First-principles data

| compound | symmetry | method | formation energy [eV/atom] |
|---|---|---|---|
| Y4Ru3Pt | Pmmm, no. 47 | r²SCAN | -0.57 |